With WC, we obtain for PdIn2 in No. 225 a near-Fermi-level density of states (DOS, window half-width ≈ 0.2 eV) of 0.388 states/eV per atom and an average vF of 11.43 10⁵ m/s. Calculations on ZrNbCN in No. 11 with r²SCAN yield a near-Fermi-level density of states (DOS, window half-width ≈ 0.2 eV) of 0.321 states/eV per atom. With r²SCAN, we obtain for alpha-Pt2Si ((100)-plane biaxial strain: +2.4%, cell clamped out of plane) a near-Fermi-level density of states (DOS, window half-width ≈ 0.2 eV) of 0.240 states/eV per atom, an average vF of 11.19 10⁵ m/s, a strain energy of 24.74 meV atom⁻¹ and an average in-plane stress (tensile positive) of 10.01 GPa. Calculations on Au2SnSb in No. 166 ((11-20) plane strained biaxially by -1.5%) with optB88-vdW yield a near-Fermi-level density of states (DOS, window half-width ≈ 0.2 eV) of 0.494 states/eV per atom, an average vF of 9.710 10⁵ m/s, a strain energy of 2.682 meV atom⁻¹ and an average in-plane stress (tensile positive) of -1.273 GPa. Calculations on tetragonal YC2 in No. 139 ((001) plane strained biaxially by +2%) with rSCAN yield a near-Fermi-level density of states (DOS, window half-width ≈ 0.2 eV) of 0.249 states/eV per atom, an average vF of 9.508 10⁵ m/s, a strain energy of 8.399 meV atom⁻¹ and an average in-plane stress (tensile positive) of 4.758 GPa. Calculations on Sc2RhNi in No. 123 with r²SCAN yield a near-Fermi-level density of states (DOS, window half-width ≈ 0.2 eV) of 0.487 states/eV per atom and an average vF of 5.150 10⁵ m/s. Calculations on TaTiZnGa in No. 119 (with the lattice vectors of ZrTiZnGa) with rev-vdW-DF2 yield a near-Fermi-level density of states (DOS, window half-width ≈ 0.2 eV) of 0.625 states/eV per atom and an average vF of 4.014 10⁵ m/s. With HSE06, we obtain for HfZrCO in No. 123 a near-Fermi-level density of states (DOS, window half-width ≈ 0.2 eV) of 0.282 states/eV per atom and an average vF of 9.439 10⁵ m/s. With PBEsol, we obtain for HfSi in No. 63 a near-Fermi-level density of states (DOS, window half-width ≈ 0.2 eV) of 0.256 states/eV per atom, an average vF of 5.388 10⁵ m/s, a Hill shear modulus of 98.69 GPa, a Young's modulus (Voigt–Reuss–Hill average) of 246.3 GPa, a ν_VRH of 0.248 and a polycrystalline P-wave velocity of 5.344 km s⁻¹. Calculations on WPtCu in No. 129 with WC yield a near-Fermi-level density of states (DOS, window half-width ≈ 0.2 eV) of 0.452 states/eV per atom. Calculations on CaLaAu2 in Fm-3m with mBEEF yield a near-Fermi-level density of states (DOS, window half-width ≈ 0.2 eV) of 0.681 states/eV per atom and an average vF of 5.761 10⁵ m/s. Calculations on SrCaRh2Ge2 in No. 99 with vdW-DF2 yield a near-Fermi-level density of states (DOS, window half-width ≈ 0.2 eV) of 0.626 states/eV per atom.